When Ti5MoCo4 [P4/mmm, No. 123] (under biaxial strain of -1.5% in the (110) plane) is calculated with r2SCAN, the strain normal to the (110) plane is 1.518 %.